Simulation summary

At the r2SCAN+rVV10 level, C6H12O6 (#2) shows an effective electron mass at 16° to the [011] direction of 0.96 mₑ, an electron effective mass at 24° from the normal to the bc plane of 1.4 mₑ and an effective electron mass at 22° to the [1−11] direction of 3.2 mₑ. At the r2SCAN+rVV10 level, K4H3Br (#164) shows an electron effective mass in the ab plane of 0.70 mₑ and a me*[001] of 0.40 mₑ. At the r2SCAN level, RbSc3O5 (#62) shows an electron mass parallel to the b-axis of 0.95 mₑ, an electron effective mass me* along the a direction of 20 mₑ and a me*[001] of 31 mₑ. According to r2SCAN+rVV10, FrRb2Ag3P2 (R-3m) has an electron effective mass in the ab plane of 0.30 mₑ and a me*[001] of 0.47 mₑ. According to r2SCAN, RbBi(SeO4)2 (#147) has an electron effective mass in the ab plane of 0.59 mₑ and a me*[001] of 0.95 mₑ. At the r2SCAN+rVV10 level, Mo2Te3S (#156) shows an electron effective mass in the ab plane of 0.57 mₑ. At the r2SCAN+U level, FeAsO4 (Pmn21) shows an electron effective mass me* along the a direction of 14 mₑ and a me*[001] of 18 mₑ. According to r2SCAN+rVV10, BiAlO3 (#148) has an electron effective mass in the ab plane of 0.85 mₑ and a me*[001] of 1.8 mₑ. At the r2SCAN+rVV10 level, Ba2OClF (#156) shows an electron effective mass in the ab plane of 0.44 mₑ and a me*[001] of 0.50 mₑ. At the r2SCAN+U level, MgTi4O8 (#1) shows an electron effective mass me* (3° off the b-axis) of 2.2 mₑ, a me* at 5° from the ab-plane normal of 24 mₑ and a conduction-band effective mass at 16° from the a axis of 46 mₑ. At the r2SCAN level, BaV2O6 (P21/c) shows an electron mass parallel to the b-axis of 1.0 mₑ and an effective electron mass at 17° to the [101] direction of 6.7 mₑ. According to r2SCAN+rVV10, CH8BLiN2O (#15) has an electron mass parallel to the b-axis of 1.6 mₑ, a conduction-band effective mass at 19° from the a axis of 1.9 mₑ and a me* at 19° from the ab-plane normal of 5.2 mₑ. At the r2SCAN+rVV10 level, CePtBr6 (C2/m) shows a me*[001] of 8.0 mₑ. At the r2SCAN level, Cu2FeGeS4 (#31) shows a me*[001] of 13 mₑ, an electron effective mass me* along the a direction of 13 mₑ and an electron mass parallel to the b-axis of 13 mₑ. According to r2SCAN+rVV10, CsKZrCl6 (#163) has an electron effective mass in the ab plane of 21 mₑ and a me*[001] of 14 mₑ. According to r2SCAN, LuCrO4Cl (C2/m) has an effective electron mass at 12° to the [10−1] direction of 2.0 mₑ, an effective electron mass at 11° to the [101] direction of 3.2 mₑ and an electron mass parallel to the b-axis of 4.0 mₑ.